DFT results

Task: estimate the DFT (PBEsol) result for a (100)-oriented ThCr2Si2-type BaPd₂As₂ surface (I4/mmm, #139) (d_slab = 8.9 Å).
Answer: density of states within about 0.2 eV of the Fermi level 0.412 states/eV per atom

Task: estimate the vdW-DF-cx result for a (100)-oriented HfTiSi₂ surface (Pmn2₁, #31) (d_slab = 3.7 Å).
Answer: density of states within about 0.2 eV of the Fermi level 0.700 states/eV per atom

Q: What does DFT (LDA) give for the (11-20) surface of Ti2CN (R-3m) (7.5 Å film)?
A: The density of states within about 0.2 eV of the Fermi level is 0.339 states/eV per atom.

Q: What does DFT (PBEsol) give for a (100) film of ZrGa3 (about 10 Å thick, with Si for the outermost Ga)?
A: The density of states within about 0.2 eV of the Fermi level is 0.320 states/eV per atom.

Task: estimate the DFT (PBE) result for a (11-20)-oriented CoNiSi₄ surface (R-3m, #166) (d_slab = 5.7 Å).
Answer: density of states within about 0.2 eV of the Fermi level 0.579 states/eV per atom

Q: What does rev-vdW-DF2 give for a (10-10)-oriented hcp technetium surface (P6₃/mmc, #194) (d_slab = 11.8 Å)?
A: The density of states within about 0.2 eV of the Fermi level is 0.944 states/eV per atom.

Task: estimate the DFT (PBE) result for B2 nickel monoaluminide.
Answer: density of states within about 0.2 eV of the Fermi level 0.427 states/eV per atom and mean Fermi velocity 6.887 10⁵ m/s

Q: What does DFT (r2SCAN) give for InAu2Bi (P-6m2)?
A: The density of states within about 0.2 eV of the Fermi level is 0.325 states/eV per atom and the mean Fermi velocity is 10.80 10⁵ m/s.

Task: estimate the DFT (PBE) result for a (110)-oriented B19 MgCd surface (d_slab = 8.2 Å).
Answer: density of states within about 0.2 eV of the Fermi level 0.380 states/eV per atom

Task: estimate the DFT (LDA) result for the (001) surface of Nb (Im-3m) (14.7 Å film).
Answer: density of states within about 0.2 eV of the Fermi level 1.153 states/eV per atom

Task: estimate the DFT (PBEsol) result for a (100)-oriented TiNbO₄ surface (Cmmm, #65) (d_slab = 9.9 Å).
Answer: density of states within about 0.2 eV of the Fermi level 0.435 states/eV per atom

Task: estimate the DFT (PBEsol) result for Fe₂PtNi (Pmmm, #47).
Answer: density of states within about 0.2 eV of the Fermi level 0.622 states/eV per atom, mean Fermi velocity 4.134 10⁵ m/s, spin polarisation near the Fermi level -42.43 % and largest spin moment on one atom 2.688 μB

Task: estimate the DFT (r2SCAN) result for ZrSeTe (P3m1, #156).
Answer: density of states within about 0.2 eV of the Fermi level 0.185 states/eV per atom and mean Fermi velocity 3.995 10⁵ m/s

Task: estimate the DFT (r2SCAN) result for a (001)-oriented slab of NiSi (nickel monosilicide) (film thickness ~8 Å).
Answer: density of states within about 0.2 eV of the Fermi level 0.482 states/eV per atom

Q: What does DFT (PBE) give for a (11-20)-oriented ZrMoP₂ surface (P-6m2, #187) (d_slab = 6.6 Å)?
A: The density of states within about 0.2 eV of the Fermi level is 0.710 states/eV per atom.

Task: estimate the DFT (PBE) result for the (100) surface of TiVO4 (I-4m2) (7.5 Å film).
Answer: density of states within about 0.2 eV of the Fermi level 0.362 states/eV per atom, spin polarisation near the Fermi level 71.52 % and largest spin moment on one atom 0.773 μB

Task: estimate the DFT (PBE) result for the (001) face of Na (sodium) (Pm-3n, #223) (d_slab = 10.8 Å).
Answer: density of states within about 0.2 eV of the Fermi level 0.535 states/eV per atom

Q: What does DFT (PBEsol) give for FeNiP₄ (P2/m, #10)?
A: The density of states within about 0.2 eV of the Fermi level is 0.188 states/eV per atom, the spin polarisation near the Fermi level is 21.48 % and the largest spin moment on one atom is 0.570 μB.

Q: What does rVV10 give for TiCr2Si6 (C222)?
A: The density of states within about 0.2 eV of the Fermi level is 0.579 states/eV per atom.

Task: estimate the DFT (PBEsol) result for a (110)-oriented Au₅Ag surface (C2/m, #12) (d_slab = 8.2 Å).
Answer: density of states within about 0.2 eV of the Fermi level 0.307 states/eV per atom

Q: What does PBE+D3(BJ) give for a 2D sheet of MoSeTe (Pnma, #62) (3L) (remark: doubtful)?
A: The density of states within about 0.2 eV of the Fermi level is 0.245 states/eV per atom.

Task: estimate the DFT (PBEsol) result for a (001)-oriented TiMoSi₄ surface (P2/c, #13) (d_slab = 5.9 Å).
Answer: density of states within about 0.2 eV of the Fermi level 0.567 states/eV per atom

Task: estimate the DFT (PBE) result for a (100)-oriented Pt₂GeSi surface (Pmn2₁, #31) (d_slab = 3.7 Å).
Answer: density of states within about 0.2 eV of the Fermi level 0.500 states/eV per atom

Task: estimate the rSCAN result for a (100)-oriented D022 tantalum trialuminide surface (d_slab = 9.7 Å).
Answer: density of states within about 0.2 eV of the Fermi level 0.408 states/eV per atom

Task: estimate the DFT (PBE) result for WTiO₄ (I-4m2, #119).
Answer: density of states within about 0.2 eV of the Fermi level 0.339 states/eV per atom, shear modulus (Hill average) 92.92 GPa, Young's modulus (Hill average) 237.1 GPa, elastic constant C11 511.5 GPa, elastic constant C12 175.5 GPa and elastic constant C13 44.51 GPa

Task: estimate the DFT (PBE) result for the (001) face of CrSi (chromium monosilicide) (P2₁3, #198) (d_slab = 6.9 Å) (remark: doubtful).
Answer: density of states within about 0.2 eV of the Fermi level 0.766 states/eV per atom, spin polarisation near the Fermi level 11.80 % and largest spin moment on one atom 1.791 μB

Task: estimate the DFT (LDA) result for a 2D sheet of 1T-tantalum disulfide (number of layers: 1).
Answer: density of states within about 0.2 eV of the Fermi level 0.472 states/eV per atom

Task: estimate the MS2 result for the (11-20) surface of MnBi (P63/mmc) (4.2 Å film).
Answer: density of states within about 0.2 eV of the Fermi level 0.559 states/eV per atom, spin polarisation near the Fermi level -0.89 % and largest spin moment on one atom 3.642 μB

Q: What does DFT (PBEsol) give for the (010) surface of Ti2Al2CN (Imm2) (4.2 Å film)?
A: The density of states within about 0.2 eV of the Fermi level is 0.649 states/eV per atom.

Q: What does PBE+D3 give for the (110) surface of Li3Cd (Fm-3m) (4.7 Å film)?
A: The density of states within about 0.2 eV of the Fermi level is 0.547 states/eV per atom.

Task: estimate the DFT (PBEsol) result for Zr3CN2 (P-3m1).
Answer: density of states within about 0.2 eV of the Fermi level 0.298 states/eV per atom, shear modulus (Hill average) 173.2 GPa, Young's modulus (Hill average) 424.2 GPa, elastic constant C11 481.1 GPa, elastic constant C12 133.3 GPa and elastic constant C13 157.4 GPa

Q: What does DFT (PBE) give for a (100) film of CaBGeP (about 8 Å thick (on the ordered crystal's own axes))?
A: The density of states within about 0.2 eV of the Fermi level is 0.272 states/eV per atom.